Calculated properties

## Mg₃GaN [Pm3̄m, #221]
DFT-PBEsol results
Poisson's ratio (Hill average): 0.215
longitudinal speed of sound in a polycrystal: 6.682 km/s
transverse speed of sound in a polycrystal: 4.026 km/s
elastic Debye temperature: 532.3 K